Calculated properties

* TlScS2 (space group P63/mmc): GGA-PBEsol (remark: without LO-TO splitting) ω_max(Γ) 360 cm^-1
* Ag5Pb (space group R32): SevenNet-0 (machine-learned potential) (remark: without LO-TO splitting) ω_max(Γ) 135 cm^-1